First-principles data

* the gas-phase dissociation 4-ClC6H4NH2 → C6H6N (SMILES Nc1cc[c]cc1) + Cl, parent molecule: 4-chloroaniline: PBE0-D3(BJ)//ωB97X-D3(BJ) (remark: not checked against measurements) bond dissociation energy (BDE) at 0 K 4.19 eV
* gas-phase dissociation GeEt3Cl → GeEt2Cl + C2H5: r2SCAN-D4//ωB97X-D3(BJ) (remark: not checked against measurements) bond dissociation energy (BDE) at 0 K 2.93 eV
* the gas-phase dissociation Ta(NH2)2 → Ta(NH2) + NH2: r2SCAN-D4//ωB97X-D3(BJ) (remark: not checked against measurements) bond dissociation energy (BDE) at 0 K 4.29 eV
* gas-phase Ge(OAc)₂ fragmentation yielding Ge(OAc) and OAc: r2SCAN-D4//ωB97X-D3(BJ) (remark: not checked against measurements) bond dissociation energy (BDE) at 0 K 3.85 eV